We ran r²SCAN on the Te–H complex (Te$_{\mathrm{As}}$–H$_{\mathrm{i}}$) in cubic GaAs (charge 0, atom: As with 4 Ga at 2.43 to 2.46 Å, 3.0 Å from the defect) and found that its Bader charge of As (ground state) is -0.67 e and its change in the Bader charge of As (from the perfect crystal) is 0.00 e.